Simulation summary

- antipolar o-ZrO₂ (100) film (Pbca, freestanding, 3 cation layers thick), pristine surface, indexed using lattice parameters 10.1, 5.3 and 5.1 Å: r²SCAN+rVV10 (remark: not checked against measurements; it may have no barrier to the lower form; only metastable; the k-mesh can miss a band edge) ionization potential (IP) at the face with the higher vacuum level 7.35 eV, ionisation energy I measured to the lower of the slab's two vacuum levels 7.01 eV, electron affinity of the surface with the higher vacuum level 3.61 eV, electron affinity χ at the face with the lower vacuum level 3.27 eV, calculated band gap Eg (counting any surface states) 3.74 eV
- slab model of the tetragonal Hf₀.₅Zr₀.₅O₂ (112) surface (P42/nmc, free-standing, 8 cation layers), indexing cell: 3.6 × 3.6 × 5.2 Å, cation order: alternating Hf/Zr planes, surface cell: 1×2, adsorbates: none: one-shot HSE06 on r²SCAN+rVV10 orbitals and geometries (remark: not checked against measurements; the film left that phase as it relaxed, and what it became depends on the search; the k-mesh can miss a band edge) ionization energy averaged over both surfaces 6.58 eV, mean electron affinity of the two faces 1.37 eV, calculated band gap Eg (counting any surface states) 5.21 eV
- a free-standing (011) film of 7 cation layers cut from polar orthorhombic (Pca21) HfO2, polar axis c, bare: r²SCAN+rVV10 (remark: the same calculation in HSE06 missed its lab check; it may have no barrier to the lower form; only metastable; the k-mesh can miss a band edge) IE from the bulk valence band edge (P⁺ face) 5.39 eV, bulk-based ionization potential (IP) of the negative polar face 7.46 eV